First-principles data

[DFT-r2SCAN] tetragonal (P42/nmc) Hf0.5Zr0.5O2 with Si on 6.25% of the cation sites, clamped to the polar phase's (001) plane at +1% biaxial strain, in its own lowest orientation, one quasi-random Hf15Zr15Si2O64 cell (remark: not checked against measurements; the tetragonal cell is distorted, and is tetragonal only on average): shortest edge of the pseudocubic cell = 5.030 Å, middle edge of the pseudocubic cell = 5.085 Å, longest edge of the pseudocubic cell = 5.373 Å
[DFT-HSE06] Y,Si-codoped m-HfO2 (P21/c), 12.5% Y and 6.25% Si per cation site, compensating V_O on 3.12% of O sites, zero external stress, random alloy modelled by one Hf26Y4Si2O62 SQS (remark: not checked against measurements): shortest edge of the pseudocubic cell = 5.185 Å, middle edge of the pseudocubic cell = 5.221 Å, longest edge of the pseudocubic cell = 5.311 Å